{"compound": "pyrite iridium(IV) oxide", "method": "HSE", "density of states within about 0.4 eV of the Fermi level [states/eV per atom]": 0.531}
{"compound": "Fe2CoGe", "space_group": "F-43m", "system": "Ga substituting for Co, 1 in 8", "method": "GGA-PBEsol", "lattice constant a [Å]": 5.660, "mean distance from the doped site to its 8 nearest neighbours [Å]": 2.516, "change in volume per atom [%]": 1.692}
{"compound": "Cl4GeMn", "space_group": "C2/m", "method": "rVV10", "remark": "without LO-TO splitting", "top optical phonon [cm-1]": 228}
{"compound": "La2Pd3InSn4", "space_group": "P-4m2", "system": "neutral Pd vacancy (5-fold site), 30-atom cell", "method": "HSE", "density of states within about 0.4 eV of the Fermi level [states/eV per atom]": 0.362}
{"compound": "AuCaGa2Zn", "space_group": "Imm2", "system": "neutral Au antisite on the Ga site (4-fold site), calculated in a cell of 25 atoms", "method": "r²SCAN+SOC", "density of states within about 0.4 eV of the Fermi level [states/eV per atom]": 0.376}
{"compound": "P2PdS6", "space_group": "C2", "method": "rev-vdW-DF2", "remark": "doubtful: it includes the strain energy of another functional's geometry", "energy of formation [eV/atom]": -0.3}
{"compound": "Al2ScY", "space_group": "P4/mmm", "method": "HSE03", "remark": "doubtful: it includes the strain energy of another functional's geometry", "energy of mixing from YAl and ScAl in the Pm-3m structure [meV/atom]": 35.66}
{"compound": "CuSn4", "space_group": "P4/nbm", "method": "r²SCAN", "energy of formation [eV/atom]": 0.1}
{"compound": "Bi2GeTe4", "space_group": "R-3m", "system": "Rh atom occupying a Ge lattice site, 1/4 substitution", "measured": "undoped Bi2GeTe4 (R-3m): band gap 0.2 eV (0 K)", "method": "HSE", "calculated widest gap near the Fermi level [eV]": 0.629, "calculated gap between filled and empty levels [eV]": 0.000}
{"compound": "AgCu2", "system": "(11-20)-oriented film, roughly 8 Å in thickness, a {211} face of the cubic parent, outermost silver substituted with platinum", "method": "HISS", "calculated band gap [eV]": 0.0}
{"compound": "Ta3Au", "space_group": "P4/mmm", "system": "(110) surface, 4.8 Å film", "method": "r²SCAN+rVV10", "work function [eV]": 4.6}
{"compound": "BeC2Mg3", "space_group": "Pn-3m", "method": "RPA@r²SCAN", "energy of formation [eV/atom]": 0.2}